First-principles data

Ba2Sr2Ir2O9 (space group P-3m1) / r2SCAN (remark: doubtful: the cell and its end members may not have kept one structure) / energy of mixing from Ba4Ir2O9 and Sr4Ir2O9 in the P-3m1 structure: 37.84 meV/atom